Formula, Symmetry, System, Functional, Remark, Energy of substitution [eV]
Mg2Ir5B2As, P4/mbm, "Ga substituting for B, 1 in 12", HSE06, doubtful, 1.75
MgCrGaS4, Imma, "As substituting for S (next to 1 Cr, 2 Ga and 1 Mg), 1 in 16", PET-OMat-S (machine-learned potential), -, 2.04
Mo₂TaB₂, P4/mbm, "substitutional aluminum on the boron site, 1 in 12", r2SCAN, -, 1.75
Ba2ZnSi2O7, C2/c, "Cl substituting for O (site 4 of 4), 1 in 14", PBEsol, -, 4.79
Ga₇P₄As₃, Cm, "substitutional silicon on the gallium site (site 7 of 7), 1 in 14", HSE06, doubtful, 1.82
BiZnTi₆, P6̄m2, "substitutional antimony on the bismuth site, 1 in 6", N12, doubtful: it includes the strain energy of another functional's geometry, -1.38
RhAlCl6, -, "Pt substituting for Rh in a sheet, 1 in 4", HSE06, doubtful: it includes the strain energy of another functional's geometry, 1.72
SnZnAsSb, Cc, "substitutional gallium on the zinc site, 1 in 8", LDA, doubtful: it includes the strain energy of another functional's geometry, 0.28
CoHfGe₂, P4/nmm, "substitutional scandium on the hafnium site, 1 in 8", PET-OMat-S (machine-learned potential), -, -0.15
Ba4GeTeI2, P2/m, "N substituting for Ge, 1 in 4", r2SCAN+D3(BJ)+SOC, doubtful: it includes the strain energy of another functional's geometry, 0.52
Sc₂Y₂CSb₂, I4/mmm, "substitutional bismuth on the antimony site, 1 in 10", LDA, doubtful: it includes the strain energy of another functional's geometry, 0.51
Ti₃SiO, Cmcm, "substitutional nitrogen on the oxygen site, 1 in 6", PBEsol, -, 1.34
rock-salt SnSe, Fm3̄m, "substitutional tantalum on the tin site, 1 in 16", HSE06, doubtful: it includes the strain energy of another functional's geometry, 1.76
Cu3Au-type Cu₃Pd, -, "substitutional niobium on the palladium site, 1 in 8", r2SCAN, -, 1.48
Hf2AlGe4, P-4m2, "Nb substituting for Hf, 1 in 8", rev-vdW-DF2, doubtful: it includes the strain energy of another functional's geometry, 0.63
Ti₂CaO₄, Cmcm, "substitutional barium on the calcium site, 1 in 6", HSE06, -, 1.83
In₃Se₄, R3̄m, "substitutional copper on the indium site (6-fold site), 1 in 12", PET-OMat-S (machine-learned potential), doubtful: it includes the strain energy of another functional's geometry, 0.68
Zn₆Hg₂S₅Se₃, R3m, "substitutional tellurium on the selenium site (site 1 of 3), 1 in 9", HSE06, -, 0.75
PdTe₂, P3̄m1, "substitutional calcium on the palladium site, 1 in 9", r2SCAN+SOC, doubtful: it includes the strain energy of another functional's geometry, -0.45
AlCuPt₂, P4/mmm, "substitutional antimony on the copper site, 1 in 8", PET-OMAD-S (machine-learned potential), -, 1.33
MgZrPtAg, F-43m, "Ti substituting for Zr, 1 in 8", r2SCAN+SOC, doubtful: it includes the strain energy of another functional's geometry, 0.43
Au₅Sr₄Ge₃, Cm, "substitutional zinc on the gold site (site 4 of 5), 1 in 15", PET-MAD-S 1.6 (machine-learned potential), -, 0.59
BiInTi₄N₂, P6̄m2, "substitutional boron on the nitrogen site, 1 in 8", SevenNet-0 (machine-learned potential), -, 2.12
Zn₅CuHf₆, C2/m, "substitutional gold on the zinc site (site 1 of 3), 1 in 10", LDA, doubtful: it includes the strain energy of another functional's geometry, -0.40